Crystal, Functional, Result
monoclinic MoO2 (010) deposited on BaMg2Sb2 (0001), r2SCAN+rVV10, minimum interfacial distance 1.97 Å; interface dipole barrier 1.90 eV
tetragonal YSi2 (001) deposited on FeNi (001), r2SCAN+rVV10, work of separation 3.97 J/m^2; minimum interfacial distance 2.15 Å; contact potential 0.00 eV